- Pt(PF3) adsorbed on Si-terminated PtSi(011) (axes b < a < c) precovered with 10.1 Si per nm², 1.58 nm² cell: r²SCAN+rVV10//rev-vdW-DF2 (remark: the same calculation in rev-vdW-DF2 missed its lab check on clean surfaces) formation energy (reference phases: Pt(s), HF(g), PH3(g), H2(g)) -4.02 eV, adsorption energy penalty vs. the clean surface (positive = weaker binding) -0.81 eV
- C on Hf's site near the interface of monoclinic HfO2(001) on amorphous SiO2, 0.4 Å into the monoclinic HfO2 from interface 2, at a site bonded to 7 O, Fermi level at the VBM of monoclinic HfO2, against graphite and hcp Hf: r²SCAN (remark: one site in one model; includes a wider rearrangement of the stack; its depth differs with its charge; not checked against measurements) defect formation energy in charge state -2 15.41 eV
- SiH3SiH2SiH2/Si-terminated Mo3Si(110) with an F precoverage of 14.8 nm⁻², A = 1.35 nm²: optB88-vdW//rev-vdW-DF2 (remark: the same calculation in rev-vdW-DF2 missed its lab check on clean surfaces; the surface itself rearranges; the layer rearranges into a lower form than its reference; the layer has a lower arrangement that the search missed; may include a further rebuilding of the surface) E_f (vs. SiH4(g), H2(g)) -0.34 eV
- near-interface oxygen vacancy in a-La2O3/a-SiO2, 4.6 Å from interface 2 in a-SiO2, coordinated by 2 Si, E_F at the a-La2O3 VBM, chemical potential referenced to O2 molecules: HISS (remark: one site in one model; the defect moves or rebonds away from this site; not converged with the cell's size; an unsure charge correction; not checked against measurements) defect formation energy in charge state +2 -2.71 eV